Hf₂PtS₅Se, sheet, +1% in-plane uniaxial strain perpendicular to the shortest lattice vector | PBE | unit-cell parameter a 3.642 Å | unit-cell parameter b 18.44 Å | average nearest-neighbor distance ⟨dNN⟩ 2.487 Å | thickness t measured between outermost atomic centres 3.175 Å | shortest Pt–neighbor distance in the first coordination shell 2.423 Å | d_max from Pt to its first coordination shell 2.553 Å